Computed values

* Fe2Ni12AlGa (I4/mmm): DFT-PBEsol density of electronic states g(E) within roughly 0.4 eV on either side of the Fermi level 0.830 states/eV per atom, spin polarization near the Fermi level -30.97 %, max. atomic spin moment m$_s$ 2.777 μB, E$_{MCA}$ (positive: easy axis, negative: easy plane) 0.006 meV atom⁻¹, MAE density (easy axis if positive) 0.082 MJ/m³, element-resolved orbital moment for the most magnetic element 0.048 μB
* A15 niobium-germanium, Sc$_{\mathrm{Ge}}$, 6.25% Sc substitution: HSEsol density of electronic states g(E) within roughly 0.4 eV on either side of the Fermi level 0.780 states/eV per atom
* A15 Nb$_3$Pt, Ca$_{\mathrm{Nb}}$, 1 of 24 replaced: DFT-r2SCAN density of electronic states g(E) within roughly 0.4 eV on either side of the Fermi level 0.931 states/eV per atom
* Ba$_4$CaInAl$_5$ (#187), neutral v$_{\mathrm{Ba}}$ (14-fold site), supercell size: 44 atoms: HISS density of electronic states g(E) within roughly 0.4 eV on either side of the Fermi level 0.489 states/eV per atom
* SnTe2 (P63mc), Al substituting for Sn, 1 in 8: r2SCAN+D3(BJ) density of electronic states g(E) within roughly 0.4 eV on either side of the Fermi level 0.457 states/eV per atom
* CaPd$_2$PAs (#107): AM05 density of electronic states g(E) within roughly 0.4 eV on either side of the Fermi level 0.401 states/eV per atom
* Cu$_{11}$Sb$_3$ (#6), neutral v$_{\mathrm{Sb}}$ (site 1 of 3), supercell size: 28 atoms: r2SCAN+SOC density of electronic states g(E) within roughly 0.4 eV on either side of the Fermi level 0.273 states/eV per atom
* Au$_6$AgSn (#187), neutral Ag$_{\mathrm{i}}$, supercell size: 24 atoms: r2SCAN+SOC density of electronic states g(E) within roughly 0.4 eV on either side of the Fermi level 0.264 states/eV per atom
* Mg$_4$Pt$_2$PdAu (#166): rev-vdW-DF2 density of electronic states g(E) within roughly 0.4 eV on either side of the Fermi level 0.333 states/eV per atom
* Pt$_7$Sn (#225), Ni$_{\mathrm{Pt}}$ (next to 12 Pt), 1 of 28 replaced: DFT-r2SCAN density of electronic states g(E) within roughly 0.4 eV on either side of the Fermi level 0.923 states/eV per atom, spin polarization near the Fermi level -8.62 %, max. atomic spin moment m$_s$ 1.189 μB
* Nb6RhAu (Pm-3), neutral Rh-on-Au antisite, 32-atom cell: BEEF-vdW density of electronic states g(E) within roughly 0.4 eV on either side of the Fermi level 1.053 states/eV per atom
* YIr$_4$Ge$_6$ (#121), neutral Y$_{\mathrm{i}}$, supercell size: 33 atoms: DFT-HSE06 density of electronic states g(E) within roughly 0.4 eV on either side of the Fermi level 0.241 states/eV per atom
* MgIrGe (#189): DFT-HSE06 density of electronic states g(E) within roughly 0.4 eV on either side of the Fermi level 0.233 states/eV per atom
* Rh$_3$NiZn$_4$ (#123), Ga$_{\mathrm{Zn}}$ (14-fold site), 25% Ga substitution: PBEsol+SOC density of electronic states g(E) within roughly 0.4 eV on either side of the Fermi level 0.504 states/eV per atom
* Mo$_2$CrRuN$_4$ (#156), neutral v$_{\mathrm{Ru}}$, supercell size: 32 atoms: DFT (LDA) density of electronic states g(E) within roughly 0.4 eV on either side of the Fermi level 0.514 states/eV per atom
* Ti2Pt9In (P4/mmm), neutral In-on-Pt antisite (site 2 of 4), 24-atom cell: DFT-PBEsol density of electronic states g(E) within roughly 0.4 eV on either side of the Fermi level 0.574 states/eV per atom
* USeTe (Pnma), neutral U vacancy, 24-atom cell: DFT-HSE06 density of electronic states g(E) within roughly 0.4 eV on either side of the Fermi level 0.314 states/eV per atom, spin polarization near the Fermi level 5.67 %, net spin magnetization integrated over the cell 12.45 μB, max. atomic spin moment m$_s$ 1.915 μB
* CaZn$_2$Al$_2$ (#139): optB88-vdW density of electronic states g(E) within roughly 0.4 eV on either side of the Fermi level 0.350 states/eV per atom
* La$_2$AuGa$_7$ (#115), Ag$_{\mathrm{Au}}$, 1 of 4 replaced: DFT-HSE06 density of electronic states g(E) within roughly 0.4 eV on either side of the Fermi level 0.232 states/eV per atom
* TiW$_4$Si$_{10}$ (#139), Cr$_{\mathrm{W}}$ (site 1 of 2), 12.5% Cr substitution: r2SCAN+SOC density of electronic states g(E) within roughly 0.4 eV on either side of the Fermi level 0.194 states/eV per atom
* SnSi$_4$C (#44), neutral v$_{\mathrm{Sn}}$, supercell size: 30 atoms: DFT-PBEsol density of electronic states g(E) within roughly 0.4 eV on either side of the Fermi level 0.219 states/eV per atom
* Sr2IrAuIn4 (Amm2), neutral Au-on-Ir antisite, 32-atom cell: vdW-DF-cx density of electronic states g(E) within roughly 0.4 eV on either side of the Fermi level 0.460 states/eV per atom
* Nb$_3$WMo$_8$ (#71): DFT-PBEsol density of electronic states g(E) within roughly 0.4 eV on either side of the Fermi level 0.533 states/eV per atom, Voigt–Reuss–Hill shear modulus 111.3 GPa, E$_{VRH}$ 292.1 GPa, Poisson's ratio (Voigt–Reuss–Hill average) 0.312, polycrystalline longitudinal sound velocity 6.158 km s⁻¹, polycrystalline shear wave velocity 3.219 km s⁻¹
* Ti$_2$RhNiSb$_2$ (#160), neutral v$_{\mathrm{Ti}}$ (10-fold site), supercell size: 24 atoms: optB88-vdW density of electronic states g(E) within roughly 0.4 eV on either side of the Fermi level 0.137 states/eV per atom